Calculated properties

crystal	symmetry	system	method	result	expt.
β-gallium(III) oxide	-	-	strained cells' stresses (r2SCAN)	longitudinal modulus, as AMSET was given it 288 GPa	-
trigonal potassium lithium cobalt hydride K2LiCoH6	#164	-	r2SCAN's harmonic phonons	zero-point shift of the gap at a fixed lattice, with r2SCAN's phonons -714 meV; shift of the gap at 300 K at a fixed lattice, with r2SCAN's phonons -904 meV	-
monoclinic scandium technetium carbide Sc2Tc2C3	#12	-	r²SCAN	shear modulus 101 GPa; Young's modulus 255 GPa	-
rhombohedral Y3N2F2	#166	-	r2SCAN+D4	formation energy -2.87 eV/atom	-
monoclinic yttrium tantalate (YTaO4)	#13	temperature: 300	Boltzmann equation in PET-MAD, on a structure that the potential relaxed and DFT didn't	share of the lattice thermal conductivity that is tunnelling between modes at 300 K by the Boltzmann equation in a learned potential 4.85 %; share of the heat-carrying phonons' scattering that is by four-phonon collisions at 300 K by the Boltzmann equation in a learned potential 3.3 %; free path beyond which half of the heat is carried at 300 K by the Boltzmann equation in a learned potential 25.1 nm; lattice thermal conductivity along a at 300 K by the Boltzmann equation in a learned potential 7.57 W/(m K); lattice thermal conductivity along b at 300 K by the Boltzmann equation in a learned potential 4.83 W/(m K); lattice thermal conductivity along c at 300 K by the Boltzmann equation in a learned potential 8.44 W/(m K)	-
tetragonal molybdenum monocarbide (MoC)	#109	spin-orbit: if heavy	phonons alone in r2SCAN, at 300 K	phonon-limited resistivity at 300 K 23.30 μΩ cm; mean free path of electrons at 300 K in r2SCAN, with any correction for spin-orbit coupling 22.3 nm	MoC (fcc, Fm-3m): resistivity 49 μΩ cm
rhombohedral BiSbSe3	#160	-	r2SCAN+rVV10	magnetic moment 0.00 μB/atom	-
trigonal mercury platinum telluride HgPt2Te3	#164	-	r2SCAN+rVV10	density 10.90 g/cm³; energy above competing phases -33 meV/atom; cohesive energy 3.77 eV/atom; states at Fermi level 0.20 per eV per atom	-